First-principles data

We ran r2SCAN ΔSCF on the mean line of the regular Hf atoms 3 to 5.5 Å from the metal in the monoclinic HfO2(010) in a stack of metal-insulator-metal stack of monoclinic (010) HfO2 with (001) TiN electrodes and an additional oxygen dose of 7.5 × 10¹⁴ atoms/cm² (remark: one small model of the interface; the oxide's binding energies are probably too high) and found that its ΔEB(Hf 4f) relative to HfF4 vapor (solid referred to the Fermi level, vapor to the vacuum level) is -8.72 eV.